Computed values

Compound, Space group, Functional, Result, experimental value
cubic Bi2K, "Fd-3m, cubic", r2SCAN+rVV10, density 7.16 g/cm³; energy above the convex hull of competing phases -40 meV/atom; energy of cohesion 2.35 eV per atom; DOS at the Fermi level 0.38 per eV per atom, -
trigonal CuNiSb2, "P-3m1, trigonal", DFT (r2SCAN), density 8.30 g/cm³; energy above the convex hull of competing phases 15 meV/atom; energy of cohesion 3.52 eV per atom; DOS at the Fermi level 0.35 per eV per atom, -
triclinic Zr3Hf4SbO16, "P1, triclinic", DFT (r2SCAN), density 8.17 g/cm³; energy above the convex hull of competing phases 61 meV/atom; energy of cohesion 7.20 eV per atom, -
tetragonal In2ZnGeN4, "P-42m, tetragonal", r2SCAN+rVV10, density 6.64 g/cm³; energy of cohesion 3.98 eV per atom, -
monoclinic Hf4SbO18As3, "Cm, monoclinic", DFT (r2SCAN), density 5.98 g/cm³; energy above the convex hull of competing phases 47 meV/atom; energy of cohesion 5.82 eV per atom, -
GeVO4, Cmmm, DFT (r2SCAN), density 5.44 g/cm³; energy above the convex hull of competing phases 14 meV/atom; energy of cohesion 5.53 eV per atom, -
La2ON, P4/mmm, DFT (r2SCAN), density 7.18 g/cm³; energy above the convex hull of competing phases 27 meV/atom; energy of cohesion 6.22 eV per atom; DOS at the Fermi level 0.29 per eV per atom, -
monoclinic Pd2SbAs2P, "P2/c, monoclinic", DFT (r2SCAN), density 6.79 g/cm³; energy above the convex hull of competing phases 84 meV/atom; energy of cohesion 3.61 eV per atom, -
triclinic BeGeSi29N40, "P1, triclinic", DFT (r2SCAN), density 3.31 g/cm³; energy above the convex hull of competing phases 40 meV/atom; energy of cohesion 5.94 eV per atom, -
trigonal HfSiSe, "P-3m1, trigonal", r2SCAN+rVV10, density 7.63 g/cm³; energy above the convex hull of competing phases 281 meV/atom; energy of cohesion 5.58 eV per atom; DOS at the Fermi level 0.20 per eV per atom, "HfSiSe (tetragonal, P4/nmm): density 8.65 g/cm³ (X-ray density)"
monoclinic HgBa2TeO6, "C2/m, monoclinic", DFT (r2SCAN), density 7.57 g/cm³; energy above the convex hull of competing phases -11 meV/atom; energy of cohesion 4.32 eV per atom, -
rhombohedral CuCo3Ge4, "R3, rhombohedral", DFT (r2SCAN), density 8.81 g/cm³; energy above the convex hull of competing phases 171 meV/atom; energy of cohesion 4.11 eV per atom; DOS at the Fermi level 0.42 per eV per atom, -